{"formula": "OH-terminated m-HfO2(-111) (terminal OH: 2.3 nm⁻², bridging OH: 2.3 nm⁻²)", "case": "Cl atom (bonded to Sn, and to Hf of the surface; Cl-Sn 2.37 Å, Cl-surface Hf 2.92 Å) of intact adsorbed SnCl4, adsorbate coverage of 0.76 per nm²", "xc": "HSE06 ΔSCF on r2SCAN+rVV10 geometries", "remark": "its lab check passed, but had no case like this; a bond of the surface opens", "EB(Cl 2p3/2) (adsorbate-free surface E_vac = 0, calibrated to one experimental line) [eV]": 204.71}